According to r²SCAN + T-matrix and Boltzmann transport, a substitutional Sb impurity at the Zn site in ZnTe [F-43m, No. 216] (N_defect = 1e20 cm^-3, charge state +1, free-carrier scattering omitted) (remark: this method missed its lab check on dopants that give free carriers; the defect's scattering is probably a little low) has a lattice thermal conductivity at 300 K with defect scattering from force-constant changes only of 7.62 W/(m·K).
At the BEEF-vdW + harmonic transition-state theory on rescaled rev-vdW-DF2 geometries and vibrations level, inward migration of oxygen at the Si/Ti-terminated (0001) surface of Ti5Si3 (weakest-bound O_ads of 2 per cell (4.2 atoms nm⁻²), starting in the first 2.15 Å below the surface and ending 2.15–4.3 Å below it, both at minimum-energy sites, coadsorbates staying on the surface) (remark: not checked against measurements) shows a common logarithm of the first-order rate constant (s⁻¹) at 200 °C of -8.8, a common logarithm of the first-order rate constant (s⁻¹) at 300 °C of -5.0 and a common logarithm of the first-order rate constant (s⁻¹) at 400 °C of -2.3.
At the r²SCAN+rVV10 level, the etch step (*Si)(*SiF)SiF2 + H2O(g) → (*Si)SiF2(OH) + *SiHF (H2O breaking the Si-Si chain bond; once the site has reacted with 1 F2) on F-Si(110) surface with each top Si atom singly terminated (simulation box with 1.25 nm² in-plane area) shows a ΔZPE‡ (relative to the adsorbed state) of -0.11 eV, a ZPE correction to the transition-state energy relative to the separated reactants of -0.02 eV, a change in zero-point energy upon adsorption, before reaction of 0.09 eV and a ZPE correction to ΔE_rxn (product relative to separated reactants) of 0.05 eV.
According to TASK on r²SCAN geometries, InN (P63mc) with C on 1.39% of the In sites (4.5×10²⁰ cm⁻³) (periodic array of neutral dopants, at the undoped r2SCAN lattice, site symmetry m, no spin-orbit coupling) (remark: not checked against measurements) has a calculated center of gravity of the in-gap impurity band relative to the valence-band maximum of 0.34 eV, a calculated lower edge of the in-gap impurity band relative to the VBM of 0.32 eV, a calculated top of the impurity band in the band gap, measured from the valence band maximum of 0.36 eV, a fractional occupation of the impurity band in the band gap of 100 %, a weight of the in-gap impurity states on the C site of 0.0 % and a combined contribution of the sites adjacent to the C dopant to the in-gap defect band of 56 %.
At the LAK on r²SCAN geometries level, an In atom (bonded to 6 O; 3.52 Å from the defect) at interstitial H (charge -1; as H on metal; nearest metals Zn at 1.6 Å, In at 1.9 Å, Zn at 2.7 Å, Zn at 3.0 Å and Zn at 3.1 Å) in amorphous In-Zn mixed oxide with a molar In-to-Zn ratio of 1:3 (remark: such values missed their lab check, which had only other elements; a learned potential made the glass; usually not the lowest form at this charge; the sign means little, as η is near 1) shows a ¹¹⁵In quadrupole coupling C_Q (eQV_zz/h) of -336 MHz.
At the RPBE//rev-vdW-DF2 level, MoO2Br2* → MoOBr2* + O* on Mo(110) precovered with 14.3 Al/nm² (slab area 1.12 × 10⁻¹⁴ cm² per cell) (remark: an adsorbed state may be short-lived; it may split as it lands; the barrier may be far too high, as the top wasn't joined to the reactant; no saddle, as the path falls straight to the products) shows an activation energy along the proposed path, from the adsorbed reactant of 0.37 eV.
At the rev-vdW-DF2 level, adsorbed AlH3 → adsorbed AlH2 + adsorbed H on θ-CuAl2(101) with Al/Cu termination (remark: this method missed its lab check) shows an E_a from the adsorbed reactant of 0.20 eV and an energy of the activated complex relative to the reactant in the gas phase of -1.39 eV.
At the r²SCAN+rVV10 on rev-vdW-DF2 geometries level, an ordered monolayer of the phosphonic acid C10H6F17O3P (R-PO(OH)2 → RPO3H* + ½ H2, R = 1H,1H,2H,2H-perfluorodecyl) on bare RuAl(110) (2.66 molecules per nm², 1 per cell) (remark: not checked against measurements; r2SCAN+rVV10's magnetism here may be an artefact) shows a ΔE_rxn per molecule (vs uncoated surface + gas, negative if favourable) of -2.55 eV and a bare-substrate work function of 4.81 eV.
At the r²SCAN+rVV10 level, the band of the Si-O stretch of OH bonded to Hf and Si (mixed with the motion of the slab's own bonds; one mode per cell) at the reacting site after the step B-O-H* + Hf(NMe2)4 → B-O-Hf(NMe2)3* + HNMe2 (earlier: BCl3 binds at O-H and loses Cl as HCl, then H2O replaces the grafted group's Cl with OH, releasing HCl (twice)) on α-cristobalite SiO2(101) with 4.9 single silanols per nm² (1.6 nm² cell) (remark: not checked against measurements; the product may have lower forms) shows an infrared band strength per cell for out-of-plane polarisation of 150 km/mol.
According to DFT (r2SCAN), an O atom (neighbours In at 2.12 Å (which has 5 O), In at 2.19 Å (6 O), In at 2.20 Å (6 O), In at 2.24 Å (6 O)) in In-Ga-Zn oxide (amorphous, 2:1:1 metal atomic ratio) (defect-free quenched configuration #8) (remark: not checked against measurements; a learned potential made the glass) has an O 1s XPS binding energy shift (initial-state approximation) referenced to the mean of all O sites in the defect-free film of -0.04 eV.
According to DD-r²SCAN, a substitutional Al impurity at the Y site in cubic Y2O3 (Y site, CN = 6 (O), d_avg = 2.28 Å, M = 1 μB (q = +1), 0 μB (q = 0)) has a charge-state transition level (+/0) referenced to the VBM of 1.63 eV and a charge-state transition level (+/0) under the CBM of 5.18 eV.
According to BEEF-vdW on rev-vdW-DF2 geometries, an ordered monolayer of the alkyne C12H5F17 (Ge-H* + R-C≡CH → Ge-CH=CHR*, R = 1H,1H,2H,2H-perfluorodecyl) on (111) face of Ge with one Ge–H bond per top-layer atom (areal density 3.61 nm⁻², 2-molecule supercell) (remark: this kind of calculation missed its lab check; such changes were mostly too negative) has a work function shift relative to the uncoated surface, from the vacuum potential step in the absence of band bending of 0.80 eV.
At the DD-PBE0 on HSE06 geometries level, a substitutional Lu impurity at the Hf site paired with a substitutional In impurity at the Hf site in monoclinic HfO2 [P2_1/c, No. 14] (charge -1, spin 1/2, about C1 symmetry, nucleus: O with 2 Hf at 2.01 to 2.03 Å and 1 Lu at 2.25 Å, 2.79 Å from the atom with the most spin) (remark: this charge is never the stable one) shows a ¹⁷O A_iso of -2.82 MHz, a ¹⁷O anisotropic HFCC A_aniso (A∥ = A_iso + 2A_aniso) of -4.55 MHz, a ¹⁷O quadrupolar coupling constant C_Q of 1.05 MHz and a Voronoi spin population of the atom of 0.024 electrons.
According to rev-vdW-DF2, the band of the bend of OH bonded to Al and Hf (the higher in wavenumber of 2 such; one mode per cell) at the reacting site after the step O-H* + HfCl4 → O-HfCl3* + HCl on hydroxylated α-Al2O3(1-102) surface with 4.1 terminal and 4.1 bridging OH groups per nm² (computational cell 1.2 nm² in area) (remark: not checked against measurements; the product may have lower forms) has an infrared band strength per cell for out-of-plane polarisation of 31 km/mol.
At the rev-vdW-DF2 level, atomic O on the Rh(100) surface (1.7 O atoms/nm², most stable site) shows a largest host-lattice atomic displacement u_max of 0.05 Å and a host strain energy E_strain of 0.06 eV.
According to DFT (r2SCAN), B bound to the C vacancy in AlTa2C [P6_3/mmc, No. 194] (B at a site neighboring 6 Ta) has a minimum B-Ta distance of 2.20 Å and an off-center displacement of B from the vacancy at the nearest ideal C site of 0.00 Å.
At the LC-ωPBE-D3(BJ)/SMD//B3LYP-D4 level, the aqueous cleavage of the Si-O bond of Si-OH at a corner of the cage Si4O6, whose other corners bear H (a cluster model of SiO2) by OH⁻ (3 additional explicit H₂O, etchant at 1 mol L⁻¹, associative reaction path) (remark: this method missed its lab check) shows a ΔG‡(25 °C, largest rise from reactants or any earlier minimum) of 62.6 kJ mol⁻¹ and a log10 of the Eyring rate constant per bond (s⁻¹) at 25 °C and 1 M etchant of 1.8.
According to harmonic transition-state theory on optB88-vdW//rev-vdW-DF2, the decomposition of SiI2* into SiI* and I* over the Mo/Si-terminated (110) facet of MoSi2 in its tetragonal phase (remark: the same calculation in rev-vdW-DF2 missed its lab check on barriers; the saddle has no imaginary mode on a rigid slab) has a log10 of the forward rate coefficient in s⁻¹ at 200 °C of 12.2, a log10 of the forward rate coefficient in s⁻¹ at 300 °C of 12.2, a log10 of the forward rate coefficient in s⁻¹ at 400 °C of 12.2, a log10 of the reverse rate coefficient in s⁻¹ per surface site at 300 °C, for unit coverages of the reacting species of 10.0 and a log10 of the reactive sticking coefficient at 300 °C of 0.0.
At the r²SCAN molecular dynamics level, one impact of a neutral 5 eV Cl atom on bare W(110) (incident along the normal, on a line that passes 0.87 Å from W at the top and 0.84 Å from W 2.1 Å below the top, slab at 0 K) (remark: the total energy wasn't well conserved; one trajectory, not a mean) shows a kinetic energy of the remaining atoms at the end of the simulation (704 fs) of 1.62 eV, a ΔE_pot at end of run (704 fs) of 0.43 eV and an energy lost to the surrounding solid (modeled as damping) by the end of the simulation at 704 fs of 2.73 eV.
At the DFT (r2SCAN) level, a Ga atom (bonded to 4 O; 2.90 Å from the defect) at an O vacancy holding two H (charge +2; as one H on metal and a hydroxyl; the missing O was bonded to 1 Ga and 3 Zn; nearest metals Ga at 1.6 Å, Zn at 2.1 Å, Zn at 2.1 Å, Zn at 2.6 Å and In at 3.4 Å) in In-Ga-Zn oxide (amorphous, 1:3:6 metal atomic ratio) (remark: not checked against measurements; a learned potential made the glass; without the cell's charged background, about 0.2 eV higher per unit of positive charge; with the core hole its sign may differ) shows a Ga 1s XPS binding energy shift (initial-state approximation) referenced to the mean of all Ga sites in the defect-free film of 0.05 eV and a change in the atom's initial-state Ga 1s binding energy on introducing the defect of 0.04 eV.
At the PBE0-D3(BJ)/SMD//B3LYP-D4 level, the aqueous cleavage of the W-O bond of WO2(OH)-OWO2OH (a cluster model of WO3) by F⁻ (3 further explicit waters, etchant at 1 mol/L, a path on which the metal first binds the new group) (remark: this method missed its lab check; no saddle was found, so a constrained structure stands in for it; includes the metal's uptake of water; the metal may hold too few waters; forms with a further bridge, which can be much lower, were left out) shows a relative free energy of TS2 at 25 °C (W-O cleavage, separated reactants taken as zero) of -26.0 kJ mol⁻¹.
At the r²SCAN+rVV10 level, a free-standing (100) film of 7 cation layers cut from rock salt (Fm-3m) MgO (3×3 cell, bare, doped with 1 Ca for Mg per 79 Å² cell, dopants in the second cation layer) (remark: not checked against measurements) shows a mean bond-vector displacement upon doping in cation plane 7 from the face nearest the dopants of 0.00 Å.
According to HSE06-D3(BJ)//r²SCAN+rVV10, the ligand transfer F* + SnCl4 → Cl* + SnFCl3, which hands Cl to a top Zr atom (originally bonded to 5 F and 3 O) on F-covered monoclinic ZrO2(-111), 18.0 F atoms/nm² (periodic surface cell, 1.33 nm² in area) (remark: not checked against measurements; the ligand ends on another atom; the starting site has a lower form; the surface is metastable, as it has a lower form) has an overall reaction energy, separated reactants to separated products of 0.56 eV and a desorption energy of the volatile product of 0.58 eV.
According to DFT (r2SCAN), (Na, Sc) co-doped layered hexagonal ZnO with 8.33% Na and 8.33% Sc on the cation sites, layers held flat (fully relaxed Zn40Na4Sc4O48 supercell, one special quasi-random structure) (remark: not checked against measurements) has a ΔE vs. wurtzite (B4) of 58.6 meV per formula unit.